DFT results

r2SCAN predicts that Li4Pa3S8 (space group C2) has a volume of 24.1 Å³/atom.

r2SCAN predicts that orthorhombic rhodium(III) sulfide (Rh<sub>2</sub>S<sub>3</sub>) (space group Pbcn, orthorhombic) has a mean electron mass of 1.30 m_e.